Computed values

SrHg2 [Imma], r2SCAN structure, axes a < b < c
functional: LAK + Boltzmann transport with a constant mean free path
remark: not checked against measurements
orbital magnetoresistance with the field perpendicular to the current (three-axis average, field × mean free path = 100 T nm): 3.1 %
orbital magnetoresistance with the field perpendicular to the current (three-axis average, field × mean free path = 1000 T nm): 63 %
orbital contribution to the longitudinal magnetoresistance at Bλ = 100 T nm, averaged over x, y and z: 1.3 %
orbital contribution to the longitudinal magnetoresistance at Bλ = 1000 T nm, averaged over x, y and z: 22 %

gaseous BaH2⁻, doublet, anion of: barium dihydride
functional: ωB97X-D3(BJ)
Hirshfeld charge of the barium atom: -0.18 e
Hirshfeld charge on each H atom: -0.41 e
Hirshfeld spin on Ba: 0.97
unpaired spin population on each hydrogen from Hirshfeld analysis: 0.01

a-InGaZnO4 at a low density of 4.75 g/cm³, O atom (bonded to 3 In and 1 Zn; 3.90 Å from the defect) at an O vacancy (charge +2; the missing O was bonded to 3 In; nearest metals In at 2.3 Å, In at 2.5 Å, In at 2.7 Å, Ga at 3.2 Å and Ga at 3.6 Å)
functional: r2SCAN
remark: such values missed their lab check; a learned potential made the glass
¹⁷O quadrupolar coupling constant C_Q: 2.65 MHz
electric field gradient asymmetry parameter: 0.68

Sr and Ti co-doped wurtzite GaN (12.5% and 12.5% of cation sites, respectively), stress-free, one quasi-random Ga36Sr6Ti6N48 cell, single domain
functional: LDA
remark: the same calculation in r2SCAN+rVV10 missed its lab check
piezoelectric charge constant d33: 5.1 pm/V
piezoelectric charge constant d31: -2.2 pm/V
piezoelectric charge constant d15: -4.6 pm/V
thin-film piezoelectric coefficient d33,f along c, substrate-clamped: 3.39 pm/V

O vacancy near the amorphous ZrO2/amorphous Al2O3 interface, 4.2 Å into the amorphous ZrO2 from interface 1, at a site bonded to 3 Zr, Fermi level at the VBM of amorphous ZrO2, against O2 molecules
functional: HISS
remark: one site in one model; not checked against measurements
E_form(q = +1): 1.60 eV
E_form(q = 0): 6.56 eV
E_form(q = -1): 11.92 eV
E_form(q = -2): 17.46 eV

clean tungsten (110) surface, reaction MoO2Cl2 → MoO2Cl2* (between the inhibitors) at a full inhibitor layer of butylphosphonic acid (bound by BuPO3H2 → PC4H10O3* + ½ H2; 5.4 per nm²), less one molecule per cell,, 1.48 nm² cell, gas at 10 Pa
functional: transition-state theory on optB88-vdW//r2SCAN+rVV10
remark: not checked against measurements; from a constrained structure, not a true saddle; the adsorbed precursor is ionized, so this holds only at about one per cell; the inhibitors move aside, over an unknown barrier; the reference layer relaxed to a lower form; the top may be a constrained point on the way into the layer; with estimated vibrations
common logarithm of the forward reaction rate coefficient (per second, from the adsorbed state) at 400 °C: 6.5

dissociative electron attachment to gas-phase Sr(O2CH)2 forming O2CH⁻ and Sr(O2CH)
functional: PBE0-D3(BJ)//ωB97X-D3(BJ)
remark: not checked against measurements
thermochemical threshold at 0 K: 2.08 eV

Cu [Fm-3m], substrate-free layer, 0.76 nm thick, parallel to the (110) plane, 6 atomic layers, with 5.5 F atoms/nm² adsorbed in an ordered layer on the top face
functional: r2SCAN
remark: not checked against measurements
E_ads per F atom (vs. ½ F2, negative = exothermic, ZPE excluded): -3.43 eV

second transition state in the aqueous cleavage of the Si-N bond of Si(NHSiH3)2F-NHSiH3 (a cluster model of silicon nitride) by acid hydrolysis with H3O⁺, 3 further explicit waters, etchant at 1 mol/L, associative path; at this point: H transfer
functional: B3LYP-D4/C-PCM
Si–N distance to the leaving group: 1.715 Å
magnitude of the imaginary vibrational frequency: 469 cm-1

atomic F adsorbed on bare monoclinic ZrO2(-111), coverage 0.75 per nm²
functional: r2SCAN+rVV10
net Bader charge of the adsorbate: -0.78 e
ΔE_vac on adsorption: 0.13 eV
magnitude of the net Hirshfeld spin moment on the adsorbate: 0.00 μB

amorphous-phase Ga2O3, Ga atom (bonded to 4 O at 1.82 to 1.89 Å) (the higher in coupling of 2 such), defect-free, quenched sample 3
functional: LAK on r2SCAN geometries
remark: such values missed their lab check; a learned potential made the glass
⁷¹Ga C_Q: 24.1 MHz

single ruthenium adatom on the silicon (100)-(2×1) surface with one hydrogen atom bonded to every dimer atom, including any reaction with the surface
functional: rev-vdW-DF2
remark: the same calculation in r2SCAN+rVV10 missed its lab check; an atom lies within the surface; it reacts with the surface, and a lower structure may well be missing
atomic binding energy to the surface, referenced to the atom in vacuum (positive if bound): 4.75 eV

ZnSe, zinc-site copper
functional: HSE06
remark: this method missed its lab check on levels
ZPL (e⁻ capture at q = 0): 1.74 eV
relaxation energy for electron capture in charge state 0: 0.20 eV
average phonon energy for electron capture in charge state 0: 24 meV
lower-bound estimate of the Huang–Rhys parameter S for electron trapping in charge state 0: 8.3
classical energy barrier to non-radiative electron capture by the defect in charge state 0: 2.94 eV
emission peak energy for radiative electron capture in charge state 0: 1.54 eV

HfO2 in the polar orthorhombic Pca2_1 phase, (111) film at -2% biaxial strain, uniform polarization reversal with oxygen crossing the cation planes, through Pbcm
functional: r2SCAN+rVV10
mean anion displacement relative to the cations: 0.655 Å
effective charge per anion over the polarisation reversal path: -2.04 e

the reaction Rh(CH2CHCH2)3* → Rh(CH2CHCH2)2(CH2CCH2)* + H* on Si-terminated MnP-type RhSi(011) (axes b < a < c)
functional: r2SCAN+rVV10//rev-vdW-DF2
remark: this method puts whole depositions too far uphill
reaction energy with each species adsorbed separately: -1.39 eV

amorphous hydrogenated silicon carbonitride (a-SiCN:H) containing 39 at.% hydrogen (Si36N22C28H54 model), reaction Si-H + H2S → Si-SH + H2 of one molecule with one Si-H bond, mean over 3 typical bonds
functional: rev-vdW-DF2 on r2SCAN+rVV10 geometries
remark: barely checked against measurements; the glass is a bond-switching model; probably about 0.2 eV too low, to judge by coupled cluster on molecules
ETS (vs. free gas + empty glass): 1.71 eV
ETS − E(lowest state of the molecule beside the bond): 2.09 eV

low quartz (SiO2), oxygen-site nitrogen, net spin 2 μB at charge +1 and 1 μB at charge 0
functional: HISS
remark: this method missed its lab check
transition level ε(0/+) measured from the VBM: 1.99 eV
transition level ε(0/+) measured down from the CBM: 6.99 eV

amorphous indium-gallium oxide (1:2 In:Ga), In atom (bonded to 5 O; 3.47 Å from the defect) at interstitial H (charge -1; as H on metal; nearest metals Ga at 1.5 Å, In at 3.0 Å, In at 3.0 Å, Ga at 3.1 Å and Ga at 3.2 Å)
functional: r2SCAN
remark: such values missed their lab check, which had only other elements; a learned potential made the glass; usually not the lowest form at this charge
¹¹⁵In NQCC (C_Q): -214 MHz
electric field gradient asymmetry parameter: 0.86

aqueous H2O2 etch step on an oxidized Zr nitride surface (cluster ZrF3-NHZr(OH)3, Zr-N bond broken, O-O bond kept), 3 further explicit waters, etchant at 1 mol/L, a path on which the metal first binds the new group
functional: ωB97M-V/SMD//B3LYP-D4
remark: this method missed its lab check; includes the metal's uptake of water; the metal may hold too few waters; forms with a further bridge, which can be much lower, were left out
electronic energy of the product complex relative to the isolated reactants: -280.9 kJ mol⁻¹

Co [P63/mmc], brittle cleavage along a (0001) sheet of V solutes occupying Co lattice sites, 4.78 V per nm² or 1 per 4 primitive cells of the plane, neutral cell, cut between atomic planes 1.98 Å apart
functional: r2SCAN+rVV10 on rescaled PBEsol geometries
remark: not checked against measurements
change in work of separation per V solute atom vs. the undoped crystal, without surface relaxation: -0.01 eV
ideal cleavage strength (rigid separation, estimated at the opening where the PBEsol stress peaks): 35.7 GPa
relative shift of the maximum traction from the pure-crystal value, estimated at the opening of maximum traction in PBEsol: -3.2 %

gas-phase reaction Co(acac)(CO)2 → Co(CO)2 + acac, acac: acetylacetonato
functional: a collision-limit estimate on ωB97M-V//PBE0-D3(BJ)
remark: not checked against measurements; a ground state's spin is unsure
maximum possible log10 k∞ at 200 °C, k∞ in s⁻¹: -19.9
maximum possible log10 k∞ at 300 °C, k∞ in s⁻¹: -13.2
maximum possible log10 k∞ at 400 °C, k∞ in s⁻¹: -8.4

O-vacancy defect in an a-In-Ga-O film composition of In:Ga = 2:1 (atomic), 180-atom sample no. 8, Fermi level at the conduction band minimum, against ½O2
functional: DD-PBE0
remark: a learned potential made the glass; not checked against measurements
E_f at the most stable site (q = +2): 1.66 eV
E_f at the most stable site (q = 0): 2.24 eV

HfO2/SiO2 bilayer on (001)-oriented Si0.75Ge0.25 epitaxially strained to the Si lattice, O atom (bonded to 2 Si at 1.67 to 1.69 Å and 1 Hf at 2.49 Å; 0.6 Å into the amorphous SiO2 from the SiO2/HfO2 interface nearest the channel's lower face) in a stack
functional: r2SCAN ΔSCF on HSE06 geometries
remark: atoms' shifts narrowly missed their lab check; one small model of the interface; the alloy is an ordered stand-in
ΔBE(O 1s) vs. the interior mean of the a-SiO2 on the channel's top surface: 0.52 eV

bare a-Al2O3, reaction Al* + 3 HCl(g) + CO(g) → Al vacancy holding 3 H + AlCl3(CO)(g) at a top Al atom (originally bonded to 3 O), 1.11 nm² cell
functional: r2SCAN+rVV10
remark: not checked against measurements; one patch of a glass that a learned potential made
overall reaction energy, normalized per atom removed: -2.72 eV